formula  system  functional  remark  lower limit of log10 of the uptake rate on hydroxylated SiGe over that on SiO2 (250 °C)  lower limit of log10 of the uptake rate on hydroxylated SiGe over that on SiO2 (350 °C)  upper limit of log10 of the uptake rate on hydroxylated SiGe over that on SiO2 (250 °C)  upper limit of log10 of the uptake rate on hydroxylated SiGe over that on SiO2 (350 °C)
Si0.5Ge0.5(100), with OH on each dimer's Si and H on its Ge, on alternate sides of the row versus amorphous SiO2 with 4.1 OH per nm²  initial uptake of tricarbonyl(trimethylenemethane)ruthenium with no inhibitor, precursor at 10 Pa  transition-state theory on HSE06-D3(BJ)//r2SCAN+rVV10 (no better than guessing on published processes)  r2SCAN+rVV10 missed its lab check on sticking probabilities; first steps on ideal surfaces, not a film's selectivity; one patch of a glass that a learned potential made; the limits are for a further step that takes 1 s or no time; the reference surface relaxed to a lower form; the slab has a lower form; this approach missed its lab check on selectivity; uptake on hydroxylated SiGe is rough  -6.3  -6.5  -1.2  1.0